First-principles data

Calculations on a Be–P defect pair (Be_Si–P_Si) in 4H-carborundum (4H polytype, 0 charge state, C1 symmetry) with DFT (r2SCAN) yield a mean distance from P to 4 C neighbours (for the defect's P) of 1.819 Å, a mean distance from Be to 3 C neighbours (for the defect's Be) of 1.841 Å and a net spin moment of 1 μB.